According to ωB97M-V//r2SCAN+rVV10, H$_2$ on fluorinated monoclinic HfO$_2$(-111) with 18.3 F/nm² (0.76 intact molecules per nm²) (remark: not checked against measurements; the surface is metastable, as it has a lower form) has a binding energy to the surface (negative if bound) of -0.12 eV. According to rev-vdW-DF2//r2SCAN+rVV10, GaMe3 adsorbed on amorphous SiO2 with 2.1 OSiMe3 and 2.1 OH per nm² (0.69 intact molecules per nm²) (remark: not checked against measurements; distant slab atoms move, so it may depend on the cell's size; one small patch, and a learned potential made the glass; the surface is metastable, as it has a lower form) has a binding energy to the surface (negative if bound) of -0.63 eV. According to r2SCAN, an O atom (bonded to 1 In and 2 Ga at 1.84 to 2.10 Å) in amorphous In-Ga oxide (In:Ga = 1:2) (defect-free, quenched sample 1) (remark: such values missed their lab check; a learned potential made the glass) has a C_Q (e²qQ/h) of ¹⁷O of 4.34 MHz and an EFG tensor asymmetry of 0.84. At the LAK on r2SCAN geometries level, an In atom (bonded to 5 O; to 6 O without the defect; 2.22 Å from the defect) at an O vacancy (charge 0; the missing O was bonded to 2 In, 1 Ga and 1 Zn; nearest metals In at 1.9 Å, In at 2.2 Å, Ga at 2.4 Å, Zn at 3.0 Å and Zn at 3.4 Å) in amorphous In-Ga-Zn-O (In:Ga:Zn = 2:1:3) (remark: such values missed their lab check, which had only other elements; a learned potential made the glass; includes a lasting rearrangement of the glass) shows a ¹¹⁵In NQCC (C_Q) of 230 MHz. According to r2SCAN, polar orthorhombic (Pca21) ZrO$_2$ with Ga on 3.12% of the cation sites and F on 1.56% of the anion sites (zero stress, one Zr$_{31}$GaO$_{63}$F SQS supercell, coherent switching path through the t-phase) (remark: not checked against measurements) has a ferroelectric switching energy barrier of 34.4 meV per formula unit, an end-point energy difference of the switching path (final minus initial) at fixed dopant arrangement of 11.2 meV per formula unit and a ferroelectric polarization P$_s$ along c, half of the total reversal 2P_s of 47.6 μC/cm2. According to optB88-vdW, SiH2(NHtBu)2 adsorbed on bare C54-TiSi2(001) (0.64 intact molecules per nm²) (remark: the slab relaxes otherwise than in r2SCAN+rVV10; the thin slab distorts; the surface is metastable, as it has a lower form; at best metastable, as a reacted form is lower in r2SCAN+rVV10) has a shortest interfacial H-Ti bond, adsorbate H to substrate Ti of 1.92 Å. According to HSE06 on r2SCAN geometries, the metal with the most spin at an O vacancy (charge +1) in a-InZnO (In:Zn = 5:1) (remark: not checked against measurements; a learned potential made the glass; this method's Ga and In couplings were 30 to 70% too small in two measured radicals; the isotropic part lacks core polarization; such forms are almost never the stable ones; most sites may ionize in a larger cell) has an isotropic ¹¹⁵In hyperfine coupling (mean over 10 sites where that is In) of 3107 MHz, a lowest ¹¹⁵In Fermi contact hyperfine coupling over 10 sites where the metal in question is In of 1432 MHz, a maximum isotropic ¹¹⁵In hyperfine coupling constant among 10 sites where that atom is In of 4497 MHz and a scatter (1σ) of the isotropic ¹¹⁵In hyperfine coupling (over 10 sites where that is In) of 1001 MHz. At the PBE0-D3(BJ)//ωB97X-D3(BJ) level, the gas-phase electron-impact dissociative ionization e + MnOCl$_2$ → MnCl$_2$⁺ + O + 2e (remark: not checked against measurements) shows a minimum energy thermochemically required for the reaction at 0 K of 12.88 eV.